Cu2O5P [Pnnm] was studied in r2SCAN, where its m_e* along a equals 1.8 mₑ, its m_e*[001] equals 9.1 mₑ and its electron effective mass along the b axis equals 43 mₑ. MoRh2O6 [P-31m] was studied in HSE06, where its computed bandgap energy equals 0.8 eV. C18H10Br2N2O2S [C2/c] was studied in r2SCAN+rVV10 shifted to the HSE06 gap, where its long-wavelength refractive index equals 1.95, its ε_inf equals 3.82, its n at 589 nm equals 2.06, its birefringence Δn at long wavelengths equals 0.463, its optical birefringence at 589 nm equals 0.552 and its Abbe number (ν_d) equals 11. Within r2SCAN+rVV10, C30H22Br8Cd2N4O12 [P-1] is found to have a ratio of bulk to shear moduli (K/G) of 2.88, a longitudinal speed of sound of 3.42 km/s, a transverse acoustic velocity of 1.67 km/s, a Debye sound velocity v_D of 1.87 km/s, a Debye characteristic temperature of 243 K and a minimum lattice thermal conductivity of 0.71 W m-1 K-1.